Calculated properties

compound & system & functional & remark & solution energy (taking up hexagonal La2O3 and giving off monoclinic ZrO2) [eV per La] \\
\hline
a free-standing (001) film of 6 cation layers cut from monoclinic (P21/c) ZrO2 & 2×1 cell, bare, doped with 2 La for Zr and 1 O vacancy per 54 Å² cell, dopants in the middle layers & one-shot HSE06 on r2SCAN+rVV10 orbitals and geometries & not checked against measurements; the doped film is only metastable & 0.380 \\